formula; system; method; remark; result
a-HfO2 with an OH site density of 6.7 sites/nm²; "reaction C8H17S* + H2O → OctSH + OH* at a full inhibitor layer of 1-octanethiol (bound by OctSH + OH* → C8H17S* + H2O; 4.2 per nm²), surface cell area 1.19 nm², p = 10 Pa"; transition-state theory on rev-vdW-DF2//r2SCAN+rVV10; "r2SCAN+rVV10 missed its lab check on layers' densities and losses; one patch of a glass that a learned potential made"; "Arrhenius activation energy of the reaction from the adsorbed state at 250 °C 0.69 eV; log10(k/s⁻¹) from the adsorbed state at 250 °C 6.0; common logarithm of the rate coefficient for the reverse process (per second) at 250 °C 2.9; Arrhenius-form activation energy for release of the gaseous product from the surface at 250 °C 1.48 eV; 250 °C desorption rate constant of the gaseous product, as log10(k/s⁻¹) 6.1; log10 of the reactive sticking coefficient at 250 °C -2.3"
methylated amorphous SiO2 as a model for SiOCH, with 2.8 Si–CH3 nm⁻² and 1.4 OH nm⁻²; "reaction O-H* + TiI4 → O-TiI3* + HI at a full inhibitor layer of (dimethylamino)trimethylsilane (bound by SiMe3(NMe2) + H* → SiC3H9* + C2H7N; 0.7 per nm²), surface cell area 1.45 nm², p = 10 Pa"; transition-state theory on rev-vdW-DF2//r2SCAN+rVV10; "not checked against measurements; one patch of a glass that a learned potential made; the slab may have a lower form; with estimated vibrations"; "Arrhenius activation energy of the reaction from the adsorbed state at 400 °C 0.96 eV; log10(k/s⁻¹) from the adsorbed state at 400 °C 6.1; common logarithm of the rate coefficient for the reverse process (per second) at 400 °C 9.1; Arrhenius-form activation energy for release of the gaseous product from the surface at 400 °C 0.22 eV; 400 °C desorption rate constant of the gaseous product, as log10(k/s⁻¹) 12.5; log10 of the reactive sticking coefficient at 400 °C -8.2"